First-principles data

Q: What does r²SCAN with HSE06 band edges give for a Si-on-Mg antisite in orthorhombic MgCu2SiSe4 [Pmn2_1, #31] (optimal growth conditions for forming the defect)?
A: The formation energy with Fermi level in mid gap is 1.99 eV.

Task: estimate the r²SCAN+rVV10 with HSE06 band edges result for P vacancy in Rb6InP3S14 [C2/c] (site 4e at 0 0.94 0.25) (remark: further charges may be stable).
Answer: zero phonon line (electron capture at charge 0) 1.21 eV, relaxation energy (electron capture at charge 0) 0.73 eV, mean phonon energy (electron capture at charge 0) 33 meV, lower bound on the Huang Rhys factor (electron capture at charge 0) 22.1 and classical barrier to nonradiative capture (electron capture at charge 0) 0.08 eV